compound & space group & case & theory & remark & result \\
\hline
bare (111)-oriented iridium surface & - & surface Ir atom (bonded to 9 Ir, and to Al of the adsorbate; level with the adsorbate-free surface's top heavy atom) beside intact adsorbed AlEt3, coverage 0.98 per nm² & RPBE ΔSCF on r2SCAN+rVV10 geometries & its lab check passed, but had no case like this; partly dissociated, with a bond stretched by over 18% & core-level Ir 4f7/2 binding energy (from the Fermi level, calibrated to one measured line) 60.29 eV; core-level Ir 4f7/2 binding-energy shift (relative to the substrate's own line) -0.52 eV \\
the aqueous oxidation of the Si-Ge bond of SiH(GeH3)(SiH3)-GeH3 (a cluster model of SiGe) by HO2⁻ & - & 3 further explicit waters, etchant at 1 mol/L, multistep oxidation & LC-ωPBE-D3(BJ)/SMD//B3LYP-D4 & this method missed its lab check; ωB97M-V's barriers for Ge and SiGe are far above those from measured etch rates & Gibbs energy barrier at 25 °C (largest rise from the reactants or any minimum reached first) 77.6 kJ/mol; log10 of the Eyring rate per bond in s⁻¹ (25 °C, 1 mol/L of etchant) -0.8 \\
Σ9 (111)/(-1-15)[1-10] asymmetric tilt grain boundary in rock-salt MgO & - & - & PBEsol & from thin grains and few k-points, so it can be tenths of an eV off; the two grains' band edges are offset, which narrows the gap & highest occupied level relative to the bulk valence band maximum 0.18 eV; lowest empty level relative to the bulk conduction band minimum -1.10 eV \\
Al3Cu2 & P-3m1 & 0.2 at.% excess Cu & PBEsol + transition-state theory with r2SCAN vibrations & the same calculation in r2SCAN missed its lab check on diffusion in compounds; a lower path may exist & Arrhenius activation energy at 300 °C of the net-transport (not tracer) diffusivity of Cu (in the basal plane) 1.30 eV; log10 of the net-transport (not tracer) diffusivity of Cu in cm²/s at 100 °C (in the basal plane) -19.0; log10 of the net-transport (not tracer) diffusivity of Cu in cm²/s at 300 °C (in the basal plane) -12.9; log10 of the net-transport (not tracer) diffusivity of Cu in cm²/s at 400 °C (in the basal plane) -11.2 \\
clean wurtzite ZnO(10-10) surface & - & reaction Zn(OiPr)2* + 2 H* (on O) → Zn vacancy holding 2 H + Zn(OiPr)2(g) at a top Zn atom (originally bonded to 3 O), 1.34 nm² cell & r2SCAN+rVV10 & not checked against measurements & desorption energy of the etch product 3.98 eV \\
α-cristobalite SiO2(101) with 4.9 Q3 silanols per nm² & - & etch step (*O)2(*S)SiF + HCl(g) → (*O)(*S)SiClF + *OH (HCl breaking the Si-O back bond; S in place of one of the site's O neighbours), 1.63 nm² cell & transition-state theory on rev-vdW-DF2//r2SCAN+rVV10 & r2SCAN+rVV10 missed its lab check on barriers & log10 of the rate of crossing the barrier in s⁻¹ (from the gas at 1 Torr, per free site, 25 °C) -18.1; log10 of the rate of crossing the barrier in s⁻¹ (from the gas at 1 Torr, per free site, 250 °C) -9.3; log10 of the rate of crossing the barrier in s⁻¹ (from the gas at 1 Torr, per free site, 600 °C) -4.6; log10 of the rate constant of crossing the barrier in s⁻¹ (from the adsorbed state, 25 °C) -12.8; log10 of the rate constant of crossing the barrier in s⁻¹ (from the adsorbed state, 250 °C) -2.1; log10 of the rate constant of crossing the barrier in s⁻¹ (from the adsorbed state, 600 °C) 3.6 \\
clean Si0.75Ge0.25(001)-2×1 & - & band of the antisymmetric stretch of H bonded to two Si (one mode per cell) at the reacting site after the step Si2H6(g) → Si2H5* + H* (at the two atoms of one dimer (bare Si and bare Si)), 2.4 nm² cell & r2SCAN+rVV10 & not checked against measurements; this method's intensities are noisy on Si and Ge, and weak ones by twofold or more; the product may have lower forms & infrared intensity (per cell, field normal to the surface) 96 km/mol \\
gaseous Zr(SiH3)(NMe2)3 & - & - & PBE0-D3(BJ) & - & Zr-Si distance (centre to ligand) 2.776 Å; Zr-N distance (centre to ligand) 2.023 Å; intrinsic atomic orbital charge on the central Zr 1.21 e; Bader charge on the central Zr 2.19 e \\
uncovered Re(0001) surface & - & etch step SF6(g) → 3 F (each on 1 Re) + SF3 (near the surface, with no covalent bond to it), where the SF3 is held as a cation (SF6 breaking its S-F bond), 1.05 nm² cell & transition-state theory on RPBE//r2SCAN+rVV10 & not checked against measurements & log10 of the rate of crossing the barrier in s⁻¹ (from the gas at 1 Torr, per free site, 250 °C) -2.2; log10 of the rate of crossing the barrier in s⁻¹ (from the gas at 1 Torr, per free site, 600 °C) 0.3 \\
isolated neutral Li–Ta atom pair & - & lowest electronic state found, spin-unrestricted & scalar-relativistic ωB97M-V & unlike r2SCAN's & net number of unpaired spins (0.4 Å apart) 0.00; net number of unpaired spins (1.6 Å apart) 0.00 \\
amorphous In2O3 & - & O atom (bonded to 3 In at 2.02 to 2.11 Å), defect-free, quenched sample 1 & LAK on r2SCAN geometries & such values missed their lab check; a learned potential made the glass & quadrupole coupling C_Q of ¹⁷O 4.35 MHz \\
Ag2GeLi & Fm-3m & r2SCAN structure & HSE06 & - & product ρλ of resistivity and mean free path (constant mean free path) 11.7 ×10⁻¹⁶ Ω m² \\